Computed values

compound & symmetry & system & theory & remark & result \\
\hline
Sr4CaBi2O2 & P4/mmm & - & r2SCAN meta-GGA & - & enthalpy of formation -1.98 eV per atom \\
Ge3N4 & I41/amd, no. 141 & Fe_Ge center (4-fold site), substituted fraction x = 1/12 & DFT (PBEsol) & - & substitution energy E_sub 2.19 eV \\
NiSeS & R-3m & - & r2SCAN+rVV10 & - & density of states within about 0.2 eV of the Fermi energy 0.434 states/eV per atom \\
SrTaF7(010) & P21/m, no. 11 & slab thickness = 10.8 Å & HSE12s & - & computed smallest valence-to-conduction band gap at the same k-point 8.022 eV \\
PtCu3 & I4/mmm, no. 139 & Au_Cu center (site 2 of 2), substituted fraction x = 1/24 & mBEEF & doubtful: it includes the strain energy of another functional's geometry & substitution energy E_sub 0.29 eV \\
Sn4SbP2(10-11) & R-3m, no. 166 & slab thickness = 10.5 Å & DFT-LDA & - & work function 4.67 eV \\
BaZrO3(10-10) & R-3c, no. 167 & slab thickness = 5.1 Å & DFT (PBEsol) & - & surface energy σ 1.21 J/m^2 \\
InSiTe3 & P-31m, no. 162 & Ru_Te center, Ru doping level: 16.7% & r2SCAN+rVV10 & - & computed energy gap between occupied and unoccupied states 0.000 eV \\